Calculations on GaAl6Sb3As4 in C2/m with SCAN+rVV10 yield a formation energy of -0.09 eV/atom.
With r2SCAN, we obtain for PdTeSe4 in P2/m a formation energy of -0.13 eV/atom.